## perovskite SrTaNO2 [I4/mcm], ε_biax = +2.4% in the (001) plane, all other strains zero
PET-MAD-S 1.6 (machine-learned potential) results
ΔE vs. the undeformed cell: 17.16 meV atom⁻¹
average in-plane normal stress (+ tensile, − compressive): 8.444 GPa

## TaNbC2 [P-6m2]
PBEsol results
DOS within ~0.2 eV of EF: 0.810 states/eV per atom
avg. Fermi velocity vF: 3.403 10⁵ m/s

## TiNbCSi [R3m]
PBE results
DOS within ~0.2 eV of EF: 0.614 states/eV per atom
avg. Fermi velocity vF: 4.071 10⁵ m/s

## HfNbN2 [P-6m2]
PET-OMAD-S (machine-learned potential) results
cell volume per atom: 10.9 Å³/atom